Computed values

Task: estimate the LDA on r2SCAN+rVV10 geometries result for a free-standing (001) film of 3 cation layers cut from polar orthorhombic (Pca21) Hf0.5Zr0.5O2 (polar axis c, Hf and Zr in alternate planes, with 1 × (OH⁻ added on the positive face and H⁺ added on the negative face) per 26 Å² cell) (remark: not checked against measurements).
Answer: surface energy σ (mean of both faces, relative to the crystal and free H2O at 0 K) 1.3 J/m², energy with respect to the bulk monoclinic (P21/c) phase and isolated H2O at 0 K 754.3 meV per cation, E_rel of the parent crystal (reference: bulk monoclinic P21/c) 43.9 meV per cation and E_ads per charge pair put on the faces of the bare film by taking up H2O (negative if favourable) -3.740 eV

Q: What does LDA on r2SCAN+rVV10 geometries give for a free-standing (100) slab of tetragonal (P42/nmc) ZrO2 with 8 cation layers (NH3 adsorbed on both surfaces at 3 per 37 Å² each, indexed to lattice parameters 3.6, 3.6 and 5.2 Å) (remark: not checked against measurements)?
A: The surface energy σ (mean of both faces, relative to the crystal and free NH3 at 0 K) is 0.1 J/m², the energy with respect to the bulk monoclinic (P21/c) phase and isolated NH3 at 0 K is 75.3 meV per cation and the E_rel of the parent crystal (reference: bulk monoclinic P21/c) is 54.7 meV per cation.